Computed values

Ta5Cr4Mo (space group P4/mmm) by DFT-PBEsol (remark: without LO-TO splitting) → highest Γ-point phonon frequency 289 1/cm
YGeTaO6 (space group P42nm, #102), on the lattice of ScGeTaO6 by DFT-PBEsol → calculated Eg (direct) 2.725 eV
Mg2Sc2Co (space group I4/mmm, #139), at 8 GPa by DFT (LDA) → calculated band gap Eg 0.00 eV
C28H16S2 (space group P21/c), at 3 GPa by HSE06+D3(BJ) (remark: without LO-TO splitting) → highest Γ-point phonon frequency 3328 1/cm
ZrIr2Au (space group P4/mmm, #123), -2% uniaxial strain along [001] by DFT-HSE06 → calculated band gap Eg 0.00 eV
Hf2Ti2In2AlGa (space group Pmm2, #25) by MS-B86bl → electronic DOS in a window of about ±0.4 eV centered on the Fermi energy 0.707 states/eV per atom
W2CoNiAl4 (space group P4/mmm, #123) by MACE-MPA-0 (machine-learned potential) → formation energy per atom -0.30 eV per atom
KCuSe (space group P63/mmc) by DFT-PBEsol → strong-absorption onset (α = 10 μm⁻¹) 2.701 eV, reflectivity at 589 nm 20.86 %, refractive index n (λ = 589 nm) 2.625, extinction coefficient k at 589 nm 0.357, refractive index n (λ = 193 nm) 1.845, extinction coefficient k at 193 nm 1.582
Ni4Cu3In3 (space group P2/m) by DFT-PBEsol → cell volume per atom 14.8 Å³ per atom
LaTlS2 (space group R-3m) by WC → conduction-band effective mass 0.92 m_e
BaTi2SnO6 (space group P4/mmm, #123) by SevenNet-0 (machine-learned potential) → cell volume per atom 12.7 Å³ per atom
Cd5ZnS5Te (space group P3m1) by Stillinger-Weber (force field) → bulk modulus K 67 GPa